Calculated properties

PbZrS3 (Pnma) by r2SCAN → largest ωLO among the polar modes 339 cm^-1
CaV3O5 (P2_1/m) by r2SCAN+U and HSE06 → largest ωLO among the polar modes 753 cm^-1
zinc blende magnesium telluride by r2SCAN and r2SCAN+rVV10 → largest ωLO among the polar modes 292 cm^-1; vs experiment: MgTe (phase not stated): zone-centre LO phonon 292 cm⁻¹ (300 K, Raman spectroscopy)
CsVO(PO4) (P2_12_12_1) by r2SCAN+U and HSE06 → largest ωLO among the polar modes 1169 cm^-1
Mg5MnS6 (C2/m) by r2SCAN and HSE06 → largest ωLO among the polar modes 397 cm^-1
Ag3VSe2S2 (Cmm2) by r2SCAN and r2SCAN+rVV10 → largest ωLO among the polar modes 408 cm^-1
Mn(SO2)2(AsF6)2 (Fdd2) by r2SCAN+U and HSE06 → largest ωLO among the polar modes 1338 cm^-1
BaNiO2 (Cmcm) by r2SCAN+U → largest ωLO among the polar modes 628 cm^-1